Computed values

GaPtCoTi (I$\bar{4}$m2, No. 119) (8 GPa) was studied in TM, where its volume equals 13.0 A^3/atom.
ZnSnS$_{2}$ (R$\bar{3}$m, No. 166) was studied in N12, where its volume equals 19.6 A^3/atom.
Within DFT-PBEsol, Sn$_{2}$ClF$_{5}$ (I4mm, No. 107) (in the Pb$_{2}$ClF$_{5}$ lattice) (remark: without LO-TO splitting) is found to have an ω$_{max}$(Γ) of 496 cm^-1.
Within PET-OMAD-S (machine-learned potential), RhVNb$_{2}$ (P4/mmm, No. 123) (biaxially strained by +3% in the (001) plane) is found to have a volume of 15.9 A^3/atom.
AuNaK$_{2}$F$_{6}$ (Fm$\bar{3}$m, No. 225) was studied in DFT-HSE06 (remark: doubtful: the cells may be in different spin or electronic states, so their differences needn't come from the stated change; without LO-TO splitting), where its ω$_{max}$(Γ) equals 497 cm^-1.
Within DFT-PBEsol, half-Heusler RhZrSb is found to have a VRH Poisson's ratio of 0.304, an isotropic aggregate V$_{P}$ of 5.329 km s⁻¹, a transverse wave speed c$_{T}$ in a polycrystalline solid of 2.827 km s⁻¹ and a Debye temperature (elastic) of 344.6 K.
AlCuPt$_{2}$ (Pmmm, No. 47) was studied in DFT-PBEsol, where its electrical resistivity at 300 K equals 4.5 uOhm cm.
Within vdW-DF-cx, MnPtBr6 (R-3) (remark: not the ground state) is found to have a magnetic moment of 0.62 μB per atom.